Computed values

crystal  symmetry  system  functional  remark  theoretical band gap [eV]  expt.
Sr3Ti2ZrO9  P4/mmm  -  rev-vdW-DF2+U  -  2.3  -
Ag3In4  I4/mmm  +0.75% uniaxial strain along [001]  r2SCAN  -  0.0  -
orthorhombic NaH2AlCO5  Imma, no. 74  +2% axial strain in the [001] direction  PBE0@PBE  -  7.9  -
trigonal TaW2Mo3C6  P3m1, no. 156  under biaxial strain of +1.5% in the (0001) plane  revPBE  -  0.0  -
LaYAl2O6  P4/mmm  -  HSE06@PBE  -  4.8  -
Fe4Co3Ni  Cmmm  -1.5% biaxial strain in the (001) plane  WC  -  0.0  -
GeSb2S4  -  isolated sheet  HSE06  doubtful: the step to a band edge, which was taken from another method's bands, may not hold here  0.5  -
PbSnCl4  R-3m  -  HSE06  -  3.2  -
tetragonal PbTiO3  P4mm  +1% biaxial strain in the (001) plane  PBE0  -  3.6  -
rhombohedral BaAl2SnO6  R32, no. 155  -  HSE06@PBE  -  1.7  -
Ge5As3  P4/mmm  P4/mmm order with 42% unlike pairs  PBE  -  0.0  -
α-cristobalite SiO2  P41212, no. 92  under biaxial strain of +2.4% in the (001) plane  HSE06@PBE  -  7.2  unstrained SiO2 (amorphous, fused silica): band gap 9.0 eV (298 K)
monoclinic CdZn2STe2  Cm, no. 8  -  r2SCAN  -  1.2  -
wurtzite CdS  P63mc, no. 186  -  B3LYP  -  2.3  band gap 2.53 eV (hexagonal)
rhombohedral Ge3Si  R-3m, no. 166  (0001) in-plane biaxial strain of +3%, no out-of-plane cell relaxation  GFN1-xTB (tight binding)  -  0.0  -
GaAlPBi  Ima2  -  LDA  -  0.0  -